HSE06 run on Mn2RuSn (F-43m, no. 216) finished: net magnetization = 2.0 Bohr magnetons per atom
HISS run on Rh2MoO6 (P42/mnm), (001) surface, 4.5 Å film (remark: doubtful) finished: electron affinity (EA) = 4.0 eV
LDA run on PtSSe (P3m1), neutral Se interstitial, 36-atom cell finished: density of states N(E) averaged over approximately E_F ± 0.4 eV = 0.210 states/eV per atom
PBEsol run on CoPtSi (110) (F-43m, no. 216), 9.6 Å film finished: surface formation energy = 2.2 J/m^2
LDA run on PbGeSe3 (P2/m, no. 10) finished: computed bandgap = 0.0 eV
PBEsol run on Hf2Ti6C5 (Cm, no. 8), neutral Hf-site vacancy (3-fold site), 26-atom cell, from the pure elements finished: E_f = 4.6 eV
HSE06+D3(BJ) run on ordered In0.25Ga0.75Te0.25Se0.75 (P1, no. 1), As replacing Se (site 6 of 6), 1 in 12 finished: computed widest band gap in the vicinity of the Fermi level = 0.379 eV, computed highest occupied to lowest unoccupied eigenvalue gap = 0.000 eV
HSE06 run on ordered Cd0.25Hg0.75S0.5Te0.5 (Amm2, no. 38), neutral Hg-site vacancy (site 2 of 2), 32-atom cell finished: computed widest band gap in the vicinity of the Fermi level = 0.286 eV, computed highest occupied to lowest unoccupied eigenvalue gap = 0.000 eV
PBEsol run on K2P3 (Fmmm, no. 69), neutral P-site vacancy (4-fold site), 30-atom cell (remark: doubtful) finished: computed widest band gap in the vicinity of the Fermi level = 0.397 eV
HISS run on Ga3NAsSb (Imm2), (100) surface, 5.6 Å film finished: computed bandgap = 0.3 eV
PET-OMAD-S (machine-learned potential) run on CuInS2 (Pnma) finished: lowest zone-center optical phonon frequency (negative if imaginary) = 17.93 cm^-1
PBEsol+DMFT run on La3CrO (Pm-3m, no. 221) finished: max. long-lived d moment (PM state) = 4.721 μB, largest unscreened (instantaneous) d-shell local moment = 4.757 μB
PBEsol run on In2SnMoO8 (Cmmm, no. 65), neutral Sn-on-In antisite, 24-atom cell, from the pure elements finished: E_f = -0.7 eV
mBJ run on ordered AlTe0.5Se0.5 (P3m1, no. 156), Zn replacing Al (site 2 of 4), 1 in 16 (remark: doubtful: the moment doesn't fit the electron count, so bands are partly filled on this k-mesh) finished: total spin moment m_s of the cell = 0.792 μB, max. atomic spin moment m_s = 0.061 μB
PET-MAD-S 1.6+D3(BJ) (machine-learned potential) run on RaF2 (radium fluoride) (Fm-3m, no. 225), (110) surface plane, 4.5 Å film finished: surface formation energy = 0.5 J/m^2
HSE06 run on CuSn4 (101) (P4/nbm, no. 125), 4.3 Å film (remark: doubtful: it includes the strain energy of another functional's geometry) finished: surface formation energy = 0.4 J/m^2